## Hf1 O4 Zr1 in Pc, pair made of W at the Hf position and a H interstitial defect, polar orthorhombic phase, alternating Hf and Zr (001) layers, charge state 0, C1 symmetry
RPBE at r2SCAN's lattice results
bond length H-W (at the defect): 1.677 Å